Relaxed structures from a DFT study of CH4 adsorbed on hydroxylated α-Al2O3(1-102), with 4.1 terminal OH and 4.1 bridging OH per nm²

They can include metastable forms and reference structures, such as a clean host or a free molecule. Learned potentials proposed many of the starting structures, and made any amorphous part.

A slab (Al60CH24O100), relaxed in r2SCAN+rVV10 with the first 65 atoms held:
185
Lattice="10.7983 0 0 0.6738 11.2722 0 0 0 30" pbc="T T F"
H 9.309 0.597 5
H 5.128 2.852 5.002
H 0.938 5.106 5
H 7.551 7.364 5.001
H 3.372 9.616 5.002
O 9.184 0.006 5.743
O 5 2.26 5.744
O 0.815 4.515 5.743
O 7.428 6.771 5.744
O 3.245 9.024 5.744
H 6.199 1.309 6.363
H 2.016 3.564 6.362
H 8.631 5.818 6.363
H 4.444 8.073 6.362
H 11.059 10.328 6.363
O 6.59 0.655 7.027
O 2.405 2.909 7.026
O 9.019 5.164 7.027
O 4.834 7.418 7.027
O 0.65 9.673 7.026
O 1.938 0.255 7.116
O 8.552 2.51 7.116
O 4.368 4.764 7.116
O 10.981 7.018 7.116
O 6.796 9.273 7.116
Al 8.48 0.653 7.254
Al 4.296 2.907 7.255
Al 10.91 5.162 7.255
Al 6.725 7.416 7.255
Al 2.541 9.671 7.255
Al 1.013 1.689 7.575
Al 7.627 3.944 7.575
Al 3.443 6.198 7.575
Al 10.056 8.452 7.575
Al 5.872 10.707 7.576
O 10.252 0.896 8.113
O 4.387 1.123 8.067
O 6.068 3.151 8.114
O 0.202 3.378 8.067
O 1.883 5.405 8.114
O 6.816 5.633 8.067
O 8.497 7.659 8.114
O 2.631 7.887 8.067
O 4.312 9.914 8.114
O 9.245 10.141 8.067
Al 2.867 0.288 8.807
Al 9.481 2.543 8.807
Al 5.297 4.797 8.807
Al 1.112 7.052 8.807
Al 7.726 9.306 8.807
Al 6.195 1.466 8.877
Al 2.01 3.721 8.877
Al 8.624 5.976 8.878
Al 4.439 8.23 8.877
Al 11.053 10.484 8.877
O 7.992 1.322 9.22
O 1.819 1.793 9.235
O 3.807 3.576 9.22
O 8.433 4.047 9.235
O 10.421 5.831 9.22
O 4.249 6.301 9.235
O 6.236 8.085 9.22
O 10.862 8.556 9.235
O 2.051 10.34 9.22
O 6.678 10.811 9.236
O 10.096 2.154 10.537
O 5.911 4.408 10.537
O 1.727 6.663 10.537
O 8.34 8.917 10.538
O 4.155 11.171 10.538
O 5.493 1.721 10.558
O 1.308 3.976 10.557
O 7.921 6.231 10.558
O 3.737 8.485 10.557
O 10.351 10.739 10.558
Al 8.587 0.924 10.901
Al 1.106 2.06 10.93
Al 4.403 3.178 10.901
Al 7.72 4.314 10.93
Al 11.017 5.434 10.901
Al 3.535 6.569 10.93
Al 6.832 7.688 10.901
Al 10.149 8.824 10.93
Al 2.647 9.943 10.901
Al 5.964 11.078 10.931
O 7.097 0.094 11.631
O 1.232 0.348 11.612
O 2.913 2.348 11.63
O 7.846 2.602 11.611
O 9.527 4.603 11.63
O 3.661 4.857 11.61
O 5.342 6.857 11.63
O 10.274 7.112 11.611
O 1.157 9.112 11.63
O 6.09 9.366 11.611
Al 3.039 0.636 12.312
Al 6.356 1.772 12.342
Al 9.653 2.891 12.31
Al 2.171 4.027 12.34
Al 5.468 5.145 12.31
Al 8.784 6.281 12.34
Al 1.284 7.4 12.31
Al 4.6 8.535 12.341
Al 7.897 9.654 12.311
Al 11.214 10.789 12.341
O 4.848 0.542 12.706
O 9.45 0.974 12.684
O 0.663 2.796 12.704
O 5.266 3.228 12.684
O 7.277 5.052 12.704
O 1.081 5.484 12.683
O 3.092 7.305 12.704
O 7.695 7.738 12.684
O 9.705 9.56 12.705
O 3.511 9.992 12.685
O 2.327 0.902 14.006
O 6.952 1.377 14.024
O 8.939 3.159 14.004
O 2.768 3.632 14.02
O 4.754 5.413 14.003
O 9.381 5.886 14.021
O 0.569 7.667 14.005
O 5.197 8.14 14.023
O 7.183 9.923 14.006
O 1.011 10.394 14.023
Al 5.46 0.153 14.439
Al 8.748 1.23 14.364
Al 1.278 2.406 14.434
Al 4.562 3.484 14.364
Al 7.891 4.662 14.435
Al 0.378 5.739 14.363
Al 3.706 6.914 14.435
Al 6.993 7.993 14.364
Al 10.319 9.169 14.436
Al 2.808 10.248 14.365
O 4.69 1.8 15.133
O 0.505 4.056 15.126
O 7.12 6.309 15.128
O 2.935 8.563 15.127
O 9.549 10.819 15.132
O 10.556 1.573 15.174
O 6.373 3.828 15.173
O 2.186 6.082 15.176
O 8.8 8.337 15.176
O 4.617 10.59 15.181
Al 3.13 1.008 15.672
Al 9.747 3.263 15.663
Al 5.561 5.515 15.663
Al 1.377 7.77 15.665
Al 7.989 10.025 15.666
Al 6.464 2.046 15.987
Al 2.277 4.297 15.986
Al 8.89 6.553 15.987
Al 4.706 8.804 15.985
Al 11.32 11.061 15.984
O 6.391 0.188 16.128
O 2.2 2.442 16.117
O 8.821 4.696 16.123
O 4.636 6.947 16.123
O 11.249 9.204 16.124
O 8.355 2.042 16.214
O 4.169 4.294 16.212
O 10.781 6.551 16.215
O 6.597 8.805 16.215
O 2.411 11.056 16.212
H 8.742 1.392 16.879
H 4.567 3.641 16.874
H 0.369 5.897 16.879
H 6.986 8.151 16.879
H 2.795 10.402 16.877
O 9.961 0.438 17.503
O 5.773 2.702 17.498
O 1.576 4.937 17.501
O 8.188 7.198 17.499
O 4.002 9.436 17.5
H 5.599 2.098 18.221
H 1.449 4.337 18.237
H 8.062 6.605 18.241
H 3.874 8.833 18.233
H 10.497 11.108 18.236
H 3.616 0.576 18.552
H 1.962 1.217 18.709
H 3.345 2.293 18.991
C 2.976 1.274 19.1
H 2.988 0.989 20.151

A slab (Al60CH24O100), relaxed in r2SCAN+rVV10 with the first 65 atoms held:
185
Lattice="10.7983 0 0 0.6738 11.2722 0 0 0 30" pbc="T T F"
H 9.309 0.597 5
H 5.128 2.852 5.002
H 0.938 5.106 5
H 7.551 7.364 5.001
H 3.372 9.616 5.002
O 9.184 0.006 5.743
O 5 2.26 5.744
O 0.815 4.515 5.743
O 7.428 6.771 5.744
O 3.245 9.024 5.744
H 6.199 1.309 6.363
H 2.016 3.564 6.362
H 8.631 5.818 6.363
H 4.444 8.073 6.362
H 11.059 10.328 6.363
O 6.59 0.655 7.027
O 2.405 2.909 7.026
O 9.019 5.164 7.027
O 4.834 7.418 7.027
O 0.65 9.673 7.026
O 1.938 0.255 7.116
O 8.552 2.51 7.116
O 4.368 4.764 7.116
O 10.981 7.018 7.116
O 6.796 9.273 7.116
Al 8.48 0.653 7.254
Al 4.296 2.907 7.255
Al 10.91 5.162 7.255
Al 6.725 7.416 7.255
Al 2.541 9.671 7.255
Al 1.013 1.689 7.575
Al 7.627 3.944 7.575
Al 3.443 6.198 7.575
Al 10.056 8.452 7.575
Al 5.872 10.707 7.576
O 10.252 0.896 8.113
O 4.387 1.123 8.067
O 6.068 3.151 8.114
O 0.202 3.378 8.067
O 1.883 5.405 8.114
O 6.816 5.633 8.067
O 8.497 7.659 8.114
O 2.631 7.887 8.067
O 4.312 9.914 8.114
O 9.245 10.141 8.067
Al 2.867 0.288 8.807
Al 9.481 2.543 8.807
Al 5.297 4.797 8.807
Al 1.112 7.052 8.807
Al 7.726 9.306 8.807
Al 6.195 1.466 8.877
Al 2.01 3.721 8.877
Al 8.624 5.976 8.878
Al 4.439 8.23 8.877
Al 11.053 10.484 8.877
O 7.992 1.322 9.22
O 1.819 1.793 9.235
O 3.807 3.576 9.22
O 8.433 4.047 9.235
O 10.421 5.831 9.22
O 4.249 6.301 9.235
O 6.236 8.085 9.22
O 10.862 8.556 9.235
O 2.051 10.34 9.22
O 6.678 10.811 9.236
O 10.096 2.154 10.537
O 5.911 4.409 10.537
O 1.726 6.663 10.538
O 8.34 8.917 10.538
O 4.155 11.171 10.537
O 5.492 1.722 10.557
O 1.308 3.977 10.557
O 7.921 6.231 10.558
O 3.737 8.485 10.558
O 10.351 10.739 10.558
Al 8.588 0.924 10.901
Al 1.106 2.06 10.93
Al 4.403 3.179 10.901
Al 7.72 4.314 10.93
Al 11.017 5.434 10.901
Al 3.535 6.569 10.93
Al 6.832 7.688 10.901
Al 10.149 8.824 10.931
Al 2.647 9.942 10.901
Al 5.964 11.078 10.931
O 7.097 0.093 11.631
O 1.232 0.348 11.611
O 2.913 2.348 11.63
O 7.846 2.602 11.61
O 9.527 4.603 11.63
O 3.661 4.857 11.611
O 5.342 6.858 11.631
O 10.275 7.112 11.612
O 1.157 9.112 11.631
O 6.09 9.366 11.612
Al 3.039 0.636 12.31
Al 6.356 1.772 12.34
Al 9.653 2.89 12.309
Al 2.171 4.027 12.34
Al 5.468 5.145 12.31
Al 8.784 6.281 12.341
Al 1.283 7.4 12.312
Al 4.6 8.535 12.342
Al 7.897 9.654 12.313
Al 11.214 10.789 12.342
O 4.847 0.542 12.704
O 9.45 0.973 12.684
O 0.663 2.797 12.703
O 5.266 3.229 12.683
O 7.277 5.051 12.704
O 1.081 5.484 12.684
O 3.092 7.306 12.706
O 7.696 7.738 12.685
O 9.706 9.56 12.707
O 3.51 9.992 12.684
O 2.325 0.904 14.004
O 6.952 1.377 14.02
O 8.939 3.158 14.001
O 2.767 3.632 14.021
O 4.753 5.413 14.004
O 9.381 5.886 14.023
O 0.569 7.669 14.007
O 5.196 8.141 14.024
O 7.185 9.92 14.009
O 1.011 10.394 14.024
Al 5.462 0.152 14.434
Al 8.747 1.229 14.364
Al 1.278 2.407 14.434
Al 4.562 3.485 14.363
Al 7.89 4.658 14.433
Al 0.379 5.739 14.365
Al 3.705 6.916 14.437
Al 6.993 7.994 14.365
Al 10.318 9.171 14.439
Al 2.808 10.248 14.365
O 4.69 1.802 15.127
O 0.506 4.055 15.128
O 7.119 6.308 15.124
O 2.934 8.564 15.131
O 9.548 10.818 15.133
O 10.557 1.574 15.17
O 6.37 3.827 15.174
O 2.186 6.082 15.177
O 8.8 8.335 15.184
O 4.616 10.591 15.175
Al 3.132 1.008 15.664
Al 9.746 3.259 15.662
Al 5.561 5.516 15.664
Al 1.375 7.771 15.667
Al 7.989 10.024 15.675
Al 6.463 2.045 15.984
Al 2.276 4.298 15.988
Al 8.89 6.546 15.982
Al 4.705 8.807 15.988
Al 11.323 11.065 15.987
O 6.384 0.189 16.118
O 2.207 2.442 16.123
O 8.819 4.691 16.12
O 4.636 6.95 16.125
O 11.249 9.206 16.13
O 8.354 2.039 16.21
O 4.168 4.297 16.215
O 10.781 6.55 16.216
O 6.596 8.804 16.221
O 2.414 11.06 16.213
H 8.757 1.386 16.873
H 4.555 3.643 16.878
H 0.371 5.896 16.879
H 6.978 8.146 16.883
H 2.802 10.408 16.879
O 9.96 0.46 17.494
O 5.763 2.688 17.498
O 1.574 4.943 17.5
O 8.179 7.161 17.5
O 4.008 9.454 17.501
H 5.644 2.102 18.246
H 1.446 4.348 18.239
H 8.048 6.548 18.223
H 3.876 8.859 18.24
H 10.44 11.131 18.214
H 7.631 10.733 18.402
H 8.861 9.43 18.533
C 8.2 10.101 19.084
H 7.508 9.489 19.66
H 8.778 10.731 19.761

A slab (Al60CH24O100), relaxed in r2SCAN+rVV10 with the first 65 atoms held:
185
Lattice="10.7983 0 0 0.6738 11.2722 0 0 0 30" pbc="T T F"
H 9.309 0.597 5
H 5.128 2.852 5.002
H 0.938 5.106 5
H 7.551 7.364 5.001
H 3.372 9.616 5.002
O 9.184 0.006 5.743
O 5 2.26 5.744
O 0.815 4.515 5.743
O 7.428 6.771 5.744
O 3.245 9.024 5.744
H 6.199 1.309 6.363
H 2.016 3.564 6.362
H 8.631 5.818 6.363
H 4.444 8.073 6.362
H 11.059 10.328 6.363
O 6.59 0.655 7.027
O 2.405 2.909 7.026
O 9.019 5.164 7.027
O 4.834 7.418 7.027
O 0.65 9.673 7.026
O 1.938 0.255 7.116
O 8.552 2.51 7.116
O 4.368 4.764 7.116
O 10.981 7.018 7.116
O 6.796 9.273 7.116
Al 8.48 0.653 7.254
Al 4.296 2.907 7.255
Al 10.91 5.162 7.255
Al 6.725 7.416 7.255
Al 2.541 9.671 7.255
Al 1.013 1.689 7.575
Al 7.627 3.944 7.575
Al 3.443 6.198 7.575
Al 10.056 8.452 7.575
Al 5.872 10.707 7.576
O 10.252 0.896 8.113
O 4.387 1.123 8.067
O 6.068 3.151 8.114
O 0.202 3.378 8.067
O 1.883 5.405 8.114
O 6.816 5.633 8.067
O 8.497 7.659 8.114
O 2.631 7.887 8.067
O 4.312 9.914 8.114
O 9.245 10.141 8.067
Al 2.867 0.288 8.807
Al 9.481 2.543 8.807
Al 5.297 4.797 8.807
Al 1.112 7.052 8.807
Al 7.726 9.306 8.807
Al 6.195 1.466 8.877
Al 2.01 3.721 8.877
Al 8.624 5.976 8.878
Al 4.439 8.23 8.877
Al 11.053 10.484 8.877
O 7.992 1.322 9.22
O 1.819 1.793 9.235
O 3.807 3.576 9.22
O 8.433 4.047 9.235
O 10.421 5.831 9.22
O 4.249 6.301 9.235
O 6.236 8.085 9.22
O 10.862 8.556 9.235
O 2.051 10.34 9.22
O 6.678 10.811 9.236
O 10.096 2.153 10.537
O 5.911 4.408 10.537
O 1.727 6.663 10.537
O 8.34 8.917 10.538
O 4.155 11.171 10.538
O 5.492 1.721 10.558
O 1.308 3.976 10.557
O 7.921 6.231 10.558
O 3.737 8.485 10.558
O 10.351 10.739 10.558
Al 8.587 0.924 10.901
Al 1.106 2.059 10.93
Al 4.403 3.178 10.901
Al 7.72 4.314 10.93
Al 11.017 5.433 10.901
Al 3.535 6.569 10.93
Al 6.832 7.688 10.901
Al 10.148 8.824 10.93
Al 2.647 9.943 10.901
Al 5.964 11.078 10.931
O 7.097 0.094 11.632
O 1.232 0.348 11.612
O 2.913 2.348 11.63
O 7.845 2.602 11.611
O 9.527 4.603 11.63
O 3.661 4.856 11.61
O 5.342 6.857 11.63
O 10.274 7.112 11.611
O 1.157 9.112 11.631
O 6.09 9.366 11.612
Al 3.039 0.636 12.313
Al 6.355 1.771 12.342
Al 9.653 2.89 12.31
Al 2.171 4.026 12.34
Al 5.468 5.145 12.31
Al 8.784 6.281 12.34
Al 1.283 7.399 12.31
Al 4.6 8.535 12.341
Al 7.897 9.655 12.312
Al 11.213 10.789 12.341
O 4.847 0.542 12.707
O 9.45 0.974 12.684
O 0.663 2.796 12.704
O 5.266 3.228 12.684
O 7.277 5.052 12.704
O 1.081 5.483 12.683
O 3.092 7.305 12.704
O 7.695 7.739 12.685
O 9.705 9.56 12.706
O 3.511 9.992 12.685
O 2.327 0.902 14.008
O 6.951 1.377 14.025
O 8.939 3.158 14.004
O 2.768 3.631 14.02
O 4.754 5.412 14.002
O 9.381 5.886 14.021
O 0.569 7.667 14.005
O 5.197 8.14 14.023
O 7.182 9.923 14.007
O 1.011 10.394 14.023
Al 5.459 0.153 14.44
Al 8.749 1.23 14.364
Al 1.278 2.406 14.434
Al 4.563 3.483 14.364
Al 7.891 4.662 14.434
Al 0.378 5.739 14.363
Al 3.705 6.913 14.434
Al 6.993 7.993 14.365
Al 10.319 9.169 14.436
Al 2.808 10.248 14.365
O 4.69 1.8 15.134
O 0.505 4.056 15.127
O 7.12 6.309 15.128
O 2.934 8.562 15.124
O 9.548 10.819 15.132
O 10.556 1.573 15.174
O 6.373 3.828 15.171
O 2.186 6.081 15.176
O 8.8 8.337 15.177
O 4.616 10.59 15.184
Al 3.131 1.006 15.675
Al 9.746 3.263 15.663
Al 5.561 5.514 15.662
Al 1.376 7.77 15.664
Al 7.988 10.025 15.667
Al 6.465 2.047 15.986
Al 2.278 4.298 15.986
Al 8.89 6.552 15.988
Al 4.705 8.801 15.984
Al 11.319 11.061 15.985
O 6.391 0.189 16.13
O 2.199 2.442 16.119
O 8.82 4.696 16.123
O 4.635 6.946 16.121
O 11.249 9.204 16.125
O 8.355 2.042 16.213
O 4.169 4.293 16.211
O 10.781 6.551 16.215
O 6.596 8.805 16.216
O 2.411 11.055 16.214
H 8.743 1.391 16.879
H 4.57 3.641 16.874
H 0.37 5.897 16.879
H 6.984 8.15 16.88
H 2.793 10.399 16.878
O 9.958 0.438 17.502
O 5.779 2.712 17.496
O 1.577 4.939 17.5
O 8.188 7.196 17.5
O 3.993 9.422 17.499
H 5.598 2.112 18.22
H 1.458 4.347 18.242
H 8.061 6.601 18.239
H 3.865 8.814 18.227
H 10.5 11.114 18.24
H 3.9 0.554 18.45
H 2.273 1.297 18.509
C 3.183 1.095 19.072
H 3.611 2.037 19.412
H 2.95 0.464 19.928

A slab (Al60CH24O100), relaxed in r2SCAN+rVV10 with the first 65 atoms held:
185
Lattice="10.7983 0 0 0.6738 11.2722 0 0 0 30" pbc="T T F"
H 9.309 0.597 5
H 5.128 2.852 5.002
H 0.938 5.106 5
H 7.551 7.364 5.001
H 3.372 9.616 5.002
O 9.184 0.006 5.743
O 5 2.26 5.744
O 0.815 4.515 5.743
O 7.428 6.771 5.744
O 3.245 9.024 5.744
H 6.199 1.309 6.363
H 2.016 3.564 6.362
H 8.631 5.818 6.363
H 4.444 8.073 6.362
H 11.059 10.328 6.363
O 6.59 0.655 7.027
O 2.405 2.909 7.026
O 9.019 5.164 7.027
O 4.834 7.418 7.027
O 0.65 9.673 7.026
O 1.938 0.255 7.116
O 8.552 2.51 7.116
O 4.368 4.764 7.116
O 10.981 7.018 7.116
O 6.796 9.273 7.116
Al 8.48 0.653 7.254
Al 4.296 2.907 7.255
Al 10.91 5.162 7.255
Al 6.725 7.416 7.255
Al 2.541 9.671 7.255
Al 1.013 1.689 7.575
Al 7.627 3.944 7.575
Al 3.443 6.198 7.575
Al 10.056 8.452 7.575
Al 5.872 10.707 7.576
O 10.252 0.896 8.113
O 4.387 1.123 8.067
O 6.068 3.151 8.114
O 0.202 3.378 8.067
O 1.883 5.405 8.114
O 6.816 5.633 8.067
O 8.497 7.659 8.114
O 2.631 7.887 8.067
O 4.312 9.914 8.114
O 9.245 10.141 8.067
Al 2.867 0.288 8.807
Al 9.481 2.543 8.807
Al 5.297 4.797 8.807
Al 1.112 7.052 8.807
Al 7.726 9.306 8.807
Al 6.195 1.466 8.877
Al 2.01 3.721 8.877
Al 8.624 5.976 8.878
Al 4.439 8.23 8.877
Al 11.053 10.484 8.877
O 7.992 1.322 9.22
O 1.819 1.793 9.235
O 3.807 3.576 9.22
O 8.433 4.047 9.235
O 10.421 5.831 9.22
O 4.249 6.301 9.235
O 6.236 8.085 9.22
O 10.862 8.556 9.235
O 2.051 10.34 9.22
O 6.678 10.811 9.236
O 10.096 2.154 10.537
O 5.911 4.409 10.538
O 1.727 6.663 10.538
O 8.34 8.917 10.537
O 4.156 11.171 10.537
O 5.493 1.722 10.557
O 1.308 3.976 10.558
O 7.921 6.231 10.558
O 3.737 8.485 10.558
O 10.351 10.74 10.557
Al 8.588 0.925 10.901
Al 1.106 2.06 10.93
Al 4.403 3.179 10.901
Al 7.719 4.314 10.93
Al 11.017 5.434 10.901
Al 3.535 6.569 10.93
Al 6.832 7.688 10.901
Al 10.149 8.823 10.93
Al 2.647 9.942 10.901
Al 5.964 11.078 10.931
O 7.098 0.094 11.63
O 1.232 0.348 11.61
O 2.913 2.349 11.63
O 7.845 2.603 11.611
O 9.527 4.603 11.63
O 3.661 4.857 11.611
O 5.342 6.857 11.631
O 10.275 7.111 11.612
O 1.157 9.111 11.63
O 6.09 9.366 11.611
Al 3.039 0.636 12.31
Al 6.355 1.772 12.34
Al 9.653 2.891 12.31
Al 2.171 4.026 12.341
Al 5.468 5.145 12.311
Al 8.784 6.28 12.341
Al 1.284 7.399 12.312
Al 4.6 8.535 12.342
Al 7.897 9.654 12.31
Al 11.214 10.79 12.339
O 4.847 0.543 12.704
O 9.45 0.975 12.683
O 0.663 2.796 12.704
O 5.266 3.229 12.684
O 7.276 5.051 12.706
O 1.082 5.483 12.685
O 3.092 7.306 12.706
O 7.695 7.737 12.684
O 9.706 9.56 12.704
O 3.51 9.992 12.684
O 2.325 0.904 14.003
O 6.951 1.377 14.021
O 8.938 3.158 14.005
O 2.767 3.631 14.023
O 4.754 5.414 14.006
O 9.38 5.885 14.023
O 0.571 7.666 14.006
O 5.196 8.14 14.024
O 7.183 9.922 14.004
O 1.012 10.395 14.019
Al 5.462 0.153 14.435
Al 8.747 1.23 14.363
Al 1.276 2.405 14.435
Al 4.564 3.484 14.364
Al 7.89 4.66 14.436
Al 0.379 5.739 14.365
Al 3.704 6.916 14.438
Al 6.993 7.993 14.364
Al 10.32 9.169 14.433
Al 2.807 10.247 14.364
O 4.691 1.8 15.128
O 0.506 4.054 15.127
O 7.119 6.31 15.132
O 2.934 8.564 15.133
O 9.548 10.82 15.125
O 10.556 1.573 15.176
O 6.371 3.828 15.176
O 2.187 6.082 15.181
O 8.8 8.336 15.174
O 4.617 10.591 15.173
Al 3.132 1.006 15.663
Al 9.745 3.261 15.665
Al 5.559 5.516 15.666
Al 1.375 7.771 15.672
Al 7.991 10.026 15.663
Al 6.461 2.043 15.988
Al 2.277 4.295 15.985
Al 8.89 6.552 15.984
Al 4.709 8.809 15.986
Al 11.32 11.06 15.985
O 6.391 0.187 16.123
O 2.206 2.438 16.123
O 8.819 4.695 16.124
O 4.636 6.951 16.128
O 11.242 9.206 16.116
O 8.353 2.042 16.215
O 4.168 4.296 16.215
O 10.78 6.547 16.212
O 6.6 8.806 16.214
O 2.413 11.057 16.212
H 8.739 1.387 16.878
H 4.557 3.642 16.879
H 0.365 5.894 16.878
H 6.987 8.155 16.879
H 2.812 10.403 16.874
O 9.945 0.427 17.5
O 5.759 2.689 17.499
O 1.572 4.926 17.501
O 8.206 7.201 17.503
O 4.019 9.467 17.498
H 5.633 2.096 18.241
H 1.444 4.323 18.234
H 8.068 6.6 18.236
H 3.845 8.863 18.221
H 10.49 11.1 18.236
H 1.851 7.337 18.528
H 10.999 7.984 18.691
H 1.588 9.058 18.955
C 1.218 8.041 19.074
H 1.237 7.763 20.127
